Simulation summary

VTe2H in R3m, sheet, 1 layer by HSE06+D3 → ionization potential 5.22 eV